Calculated properties

PET-OMAD-S (machine-learned potential) run on monoclinic ordered MoS0.25Se0.25Te1.5 (Pm, #6), neutral vacant Te site (site 4 of 6), pure-element reservoirs, 24-atom supercell (remark: doubtful: it includes the strain energy of another functional's geometry) finished: formation energy E_f = 2.69 eV
PET-MAD-S 1.6 (machine-learned potential) run on WHfS2Te2 (P-6m2), neutral Te-on-S antisite, 24-atom cell, from the pure elements (remark: doubtful: it includes the strain energy of another functional's geometry) finished: formation energy E_f = 1.60 eV
PET-OMat-S (machine-learned potential) run on rhombohedral SnCdSeTe (R3m, #160), neutral vacant Te site, pure-element reservoirs, 28-atom supercell finished: formation energy E_f = 1.35 eV
PBE run on tetragonal Si4C3Ge (P-4m2, #115), neutral C antisite on the Si site (next to 2 C), pure-element reservoirs, 32-atom supercell (remark: doubtful: it includes the strain energy of another functional's geometry) finished: formation energy E_f = 1.25 eV
PBEsol run on trigonal WMoB (P3m1, #156), neutral native B interstitial, pure-element reservoirs, 27-atom supercell finished: formation energy E_f = -0.04 eV
PBEsol run on orthorhombic TiPdSi2 (Pmc2_1, #26), neutral vacant Si site (next to 3 Pd, 2 Si and 4 Ti), pure-element reservoirs, 32-atom supercell finished: formation energy E_f = 1.16 eV
r2SCAN+D3(BJ) run on orthorhombic silver(III) oxide (Fdd2, #43), neutral vacant O site (3-fold site), 30-site supercell, μ_Ag at the Ag-rich limit (remark: doubtful: it includes the strain energy of another functional's geometry) finished: formation energy E_f = 1.35 eV
PBEsol run on trigonal Si3GeSn2 (P3m1, #156), neutral vacant Sn site (site 2 of 2), pure-element reservoirs, 24-atom supercell finished: formation energy E_f = -0.04 eV
PBEsol run on PbSi3O8 (C2), neutral O vacancy (site 4 of 4), 24-atom cell, from the pure elements finished: formation energy E_f = 2.50 eV
PBEsol run on FeB-type lanthanum monosilicide, neutral vacant Si site, 32-site supercell, μ_Si at the Si-rich limit finished: formation energy E_f = 2.34 eV
PBE run on orthorhombic TiRuIr2O8 (Pmmm, #47), neutral Ru antisite on the Ir site (site 1 of 2), pure-element reservoirs, 24-atom supercell finished: formation energy E_f = -0.78 eV
PBE run on rhombohedral TiSn3S7Te (R3m, #160), neutral vacant Sn site, pure-element reservoirs, 24-atom supercell (remark: doubtful: a reported test of magnetic order or of stability may not show what is said of it) finished: formation energy E_f = 2.01 eV
PBEsol run on tetragonal ordered Si0.5Ge0.5C (P-4m2, #115), neutral vacant C site (next to 4 Ge), pure-element reservoirs, 32-atom supercell finished: formation energy E_f = 2.19 eV
PBE run on trigonal MgCdZnO3 (P3m1, #156), neutral vacant Cd site, pure-element reservoirs, 24-atom supercell finished: formation energy E_f = 3.39 eV
PBE+D3(BJ) run on tetragonal ordered ZnSe0.5S0.5 (P-4m2, #115), neutral Li interstitial, 32-atom supercell at +2% equibiaxial strain parallel to (001), pure elements as reservoirs (remark: doubtful: it includes the strain energy of another functional's geometry) finished: formation energy E_f = 0.59 eV
MACE-MPA-0 (machine-learned potential) run on tetragonal tin ditelluride (I4_1/amd, #141), neutral vacant Sn site, 24-site supercell, μ_Sn at the Sn-rich limit finished: formation energy E_f = 1.62 eV
PBE run on tetragonal ordered TiGeSe0.5S0.5 (P4mm, #99), neutral H interstitial, pure-element reservoirs, 24-atom supercell (remark: doubtful: it includes the strain energy of another functional's geometry) finished: formation energy E_f = 1.46 eV
PET-OMAD-S (machine-learned potential) run on rhombohedral Sb (R-3m), neutral H interstitial, 32-atom cell, from the pure elements finished: formation energy E_f = 0.83 eV
PBE run on monoclinic ordered Sn0.25Ge0.75S0.25Se0.75 (Pm, #6), neutral vacant Se site (next to 1 Ge and 2 Sn), pure-element reservoirs, 32-atom supercell (remark: doubtful: it includes the strain energy of another functional's geometry) finished: formation energy E_f = 1.99 eV
PET-OMat-S+D3(BJ) (machine-learned potential) run on hexagonal ordered InGa0.5Al0.5O3 (P-6m2, #187), neutral Ga antisite on the In site, pure-element reservoirs, 30-atom supercell finished: formation energy E_f = -0.33 eV
SevenNet-l3i5 (machine-learned potential) run on fluorite-type cobalt disilicide, neutral Co antisite on the Si site, 24-site supercell, μ_Si at the Si-rich limit finished: formation energy E_f = 2.80 eV
SevenNet-l3i5 (machine-learned potential) run on tetragonal Ba3SnS5 (I4/mcm, #140), neutral vacant Ba site (8-fold site), pure-element reservoirs, 36-atom supercell finished: formation energy E_f = 4.84 eV
r2SCAN+rVV10 run on trigonal TaMoS2Se2 (P3m1, #156), neutral Se antisite on the Mo site, pure-element reservoirs, 24-atom supercell (remark: doubtful: it includes the strain energy of another functional's geometry) finished: formation energy E_f = 5.58 eV
PBEsol run on CdB4Sn (Pmmm), neutral N interstitial, 24-atom cell, from the pure elements finished: formation energy E_f = 5.13 eV
PET-OMAD-S (machine-learned potential) run on cubic MoAl12 (Im-3, #204), neutral vacant Al site, 26-site supercell, μ_Al at the Al-rich limit finished: formation energy E_f = 1.36 eV
PET-OMat-S+D3(BJ) (machine-learned potential) run on monoclinic ordered Sb2Se0.5Te2.5 (C2/m, #12), neutral vacant Te site (site 1 of 3), pure-element reservoirs, 30-atom supercell finished: formation energy E_f = 1.66 eV
PBEsol run on monoclinic HfTa2C3 (P2/m, #10), neutral vacant C site (site 3 of 4), pure-element reservoirs, 24-atom supercell finished: formation energy E_f = 1.08 eV
PBE+D3(BJ) run on monoclinic Al6Se5S (Cm, #8), neutral native Se interstitial, pure-element reservoirs, 36-atom supercell finished: formation energy E_f = -0.42 eV
PBEsol run on Si2GeO6 (C2), neutral O vacancy (site 3 of 3), 54-atom cell, from the pure elements (remark: doubtful: it includes the strain energy of another functional's geometry) finished: formation energy E_f = 5.31 eV
PBE+D3(BJ) run on rhombohedral Zn3In2O6 (R3m, #160), neutral vacant O site (site 6 of 6), pure-element reservoirs, 33-atom supercell (remark: doubtful: it includes the strain energy of another functional's geometry) finished: formation energy E_f = 4.00 eV
MACE-MPA-0+D3(BJ) (machine-learned potential) run on monoclinic K2CaC2O6 (C2/m, #12), neutral vacant K site, pure-element reservoirs, 33-atom supercell finished: formation energy E_f = 3.55 eV
revPBE+D3(BJ) run on orthorhombic ordered SrCuSi0.5Ge0.5 (Pmm2, #25), neutral native Si interstitial, pure-element reservoirs, 24-atom supercell (remark: doubtful: it includes the strain energy of another functional's geometry) finished: formation energy E_f = 0.48 eV